First-principles data

Formula & Symmetry & System & Theory & Remark & Specific surface energy [J m-2] \\
\hline
NbTc2Ge & Fm-3m & (331) surface & r2SCAN meta-GGA & - & 2.50 \\
Al2 Cd2 Te5 & No. 5 & (102) face & r2SCAN+rVV10 & - & 0.46 \\
C2 Nb1 Sc1 & No. 166 & (10$\bar{1}$4) face & DFT (PBEsol) & - & 1.64 \\
Al1 Ni1 Si1 & No. 216 & (111) face, spin-paired calculation & r2SCAN meta-GGA & - & 1.68 \\
Cd2SnSiAs4 & I-4 & (101) surface & r2SCAN+rVV10 & may be polar & 0.84 \\
Ag5 In1 Sn1 & No. 15 & (201) face & r2SCAN meta-GGA & - & 0.80 \\
CuAlSi2As4 & I-4 & (001) surface & r2SCAN meta-GGA & may be polar & 0.96 \\
Na1 P2 S6 Sb1 & No. 4 & (10$\bar{2}$) face & r2SCAN meta-GGA & - & 0.15 \\
Bi1 Cu3 La3 Sb3 & No. 5 & (31$\bar{1}$) face & r2SCAN meta-GGA & may be polar & 1.00 \\
Ca2 Mg1 N2 & No. 14 & (100) face & r2SCAN meta-GGA & - & 0.69 \\
Ba1 N1 Sb1 Sr2 & No. 194 & (11$\bar{2}$0) face & r2SCAN meta-GGA & - & 0.83 \\
Hg3 S4 Zn1 & No. 121 & (110) face & r2SCAN meta-GGA & - & 0.31 \\
TiMo2C2 & P-3m1 & (10-11) surface & r2SCAN meta-GGA & - & 2.33 \\
MgInSbTe & R3m & (11-20) surface & r2SCAN+rVV10 & - & 0.52 \\
Cl6 Sn1 Ti1 & No. 148 & (10$\bar{1}$4) face & r2SCAN+rVV10 & - & 0.26 \\
Ga4 Se4 Si1 & No. 82 & (101) face & r2SCAN meta-GGA & - & 0.58 \\
RhGa8 & I4/mcm & (211) surface & r2SCAN meta-GGA & - & 0.79 \\
Cl6 K1 V1 & No. 148 & (12$\bar{3}$2) face & r2SCAN+rVV10 & - & 0.21 \\
Cd2In6Sn2AsP9 & P2 & (110) surface & r2SCAN+rVV10 & may be polar & 0.90 \\
Se7 Te1 Zn8 & No. 216 & (100) face & r2SCAN meta-GGA & - & 0.55 \\
Al1 Ca3 O1 & No. 221 & (211) face & DFT (PBEsol) & - & 0.93 \\
CrHfSbO6 & P21/c & (10-1) surface & r2SCAN+U & - & 1.64 \\
Ga1 Ho1 Sc1 & No. 62 & (001) face & r2SCAN meta-GGA & - & 1.34 \\
B4 Ir1 Os2 Rh1 Sr1 & No. 3 & (30$\bar{1}$) face & r2SCAN meta-GGA & - & 1.94 \\
H3 Pd4 & No. 65 & (100) face & r2SCAN meta-GGA & - & 1.05 \\
V2SiO4 & Fd-3m & (111) surface & r2SCAN+U & - & 2.08 \\
Cs2AlTi2BO8 & I-42d & (110) surface & r2SCAN meta-GGA & - & 0.74 \\
B35 CoSn & - & (10$\bar{1}$0) face & r2SCAN meta-GGA & - & 1.15 \\
Lu2 Mo1 O6 & No. 13 & (100) face & r2SCAN+U & - & 1.16 \\
Al22 C14 Mn3 & No. 13 & (100) face & r2SCAN meta-GGA & - & 1.22 \\
Co5 Pt2 & No. 12 & (31$\bar{1}$) face & r2SCAN meta-GGA & - & 1.92 \\
As3 Ca2 Ga1 In1 Pt1 & No. 187 & (11$\bar{2}$3) face & r2SCAN+rVV10 & - & 0.99 \\